DFT results

Calculations on Li interstitial near the SiO2/Si3N4 interface (3.2 Å into the amorphous SiO2 from interface 2, bonded to 3 O at charge +1) with HISS (remark: one site in one model; shallow levels aren't counted) yield a stable charge q between the valence and conduction band edges of a-Si3N4 of 1 e.